Computed values

When Rb2Na (space group P-3m1) is calculated with TPSS (remark: doubtful: it includes the strain energy of another functional's geometry), the mixing energy relative to Rb and Na in the Im-3m structure is 30.87 meV per atom.